crystal & symmetry & theory & remark & result \\
\hline
In$_3$Te$_2$ & R$\bar{3}$m & PET-MAD-S 1.6 (machine-learned potential) & without LO-TO splitting & highest optical phonon frequency at Γ 101 cm^-1 \\
C4H9N5 & C2/c & SG4 & doubtful & harmonic average of the effective mass of holes over crystal directions 3.609 mₑ \\